Task: estimate the harmonic transition-state theory on rev-vdW-DF2 result for OCHCH$_2$CO(ads) → OCCH$_2$CO(ads) + H(ads) on the Ir(100) surface (remark: this method missed its lab check on barriers).
Answer: log10 of the forward rate constant in s⁻¹ at 200 °C 10.7, log10 of the forward rate constant in s⁻¹ at 300 °C 11.1, log10 of the forward rate constant in s⁻¹ at 400 °C 11.4 and 300 °C reverse rate constant per site at unit coverages, log10(k/s⁻¹) 5.2

Q: What does harmonic transition-state theory on optB88-vdW//rev-vdW-DF2 give for the reaction Ru(acac)2(CO)2* + O* → Ru(CH3C(O)CHC(CH2)O)(acac)(CO)2* + OH* on Ru(0001) precovered with 5.0 O per nm² (1.59 nm² cell, acac: acetylacetonate) (remark: the same calculation in rev-vdW-DF2 missed its lab check on clean surfaces' barriers; may be too fast, as any rise to the separated fragments isn't counted)?
A: The common logarithm of the rate constant of the forward reaction in s⁻¹ per site, at 200 °C and unit coverages is 4.1, the common logarithm of the rate constant of the forward reaction in s⁻¹ per site, at 300 °C and unit coverages is 5.7 and the common logarithm of the rate constant of the forward reaction in s⁻¹ per site, at 400 °C and unit coverages is 6.8.

Task: estimate the harmonic transition-state theory on rev-vdW-DF2 result for CHCCHC(ads) → 2 CHC(ads) on Rh(100) (remark: this method missed its lab check on barriers).
Answer: log10 of the forward rate constant in s⁻¹ at 200 °C 4.0, log10 of the forward rate constant in s⁻¹ at 300 °C 5.7, log10 of the forward rate constant in s⁻¹ at 400 °C 6.9 and 300 °C reverse rate constant per site at unit coverages, log10(k/s⁻¹) 2.4

Task: estimate the harmonic transition-state theory on r2SCAN+rVV10//rev-vdW-DF2 result for the elementary step H$_2$O$_2$* → OOH* + H* on CO-covered Mo(110) with 12.5 preadsorbed CO per nm² (surface cell area 1.12 nm²) (remark: the same calculation in rev-vdW-DF2 missed its lab check on clean surfaces' barriers; the barrier may be far too high, as the path may not begin at the reactant's lowest pose; only an estimate, as no saddle converged; may be too fast, as any rise to the separated fragments isn't counted; a reactant or product has no intact minimum).
Answer: log10 of the forward rate constant in s⁻¹ at 200 °C 7.8, log10 of the forward rate constant in s⁻¹ at 300 °C 8.8 and log10 of the forward rate constant in s⁻¹ at 400 °C 9.5